First-principles data

- GaSb0.9375As0.0625/AlAs heterojunction on In0.875Ga0.125As0.1875P0.8125(110): HSE06+SOC conduction band lineup (AlAs measured from GaSb0.9375As0.0625) 0.0743 eV, valence band lineup (GaSb0.9375As0.0625 measured from AlAs) 1.36 eV, calculated bandgap of GaSb0.9375As0.0625 0.390 eV, calculated bandgap of AlAs 1.82 eV
- P6/mmm NbAu2(10-10) on F-43m CuI(110): r2SCAN+rVV10 shortest film–substrate distance 2.50 Å, interfacial dipole -0.520 eV
- P63/mmc Ti(0001) on 4H SiC(10-10): r2SCAN+rVV10 shortest film–substrate distance 2.19 Å, interfacial dipole 0.0518 eV
- hexagonal MgTe(11-20)/rosiaite-type PbSb2O6(10-12) heterostructure: r2SCAN+rVV10 with HSE06 band edges valence band lineup (MgTe measured from PbSb2O6) 1.64 eV, conduction band lineup (MgTe measured from PbSb2O6) 1.54 eV
- cubic Si(100) with a hexagonal Pt2B(0001) overlayer, fit 4: r2SCAN+rVV10 shortest film–substrate distance 2.32 Å, interfacial dipole 0.630 eV
- cubic KCl(100)/cubic FeSi(100) heterostructure, fit 3: r2SCAN+rVV10 with HSE06 band edges valence band lineup (KCl measured from FeSi) -3.61 eV, conduction band lineup (KCl measured from FeSi) 1.52 eV
- Fm-3m CaF2(111) on Fm-3m CdF2(111): r2SCAN+rVV10 with HSE06 band edges valence band lineup (CaF2 measured from CdF2) -0.465 eV, conduction band lineup (CaF2 measured from CdF2) 3.80 eV [observed: the interface of CaF2 with CdF2: conduction band offset = 2.9 eV (CaF2's edge is the higher, film, on Si(111), XPS)]
- delafossite PtCoO2(0001) on a hexagonal BN(0001) substrate: r2SCAN+rVV10 with HSE06 band edges (remark: this method failed a lab check: a barrier's change between two metals on one substrate) electron barrier height 2.41 eV, hole barrier height 3.11 eV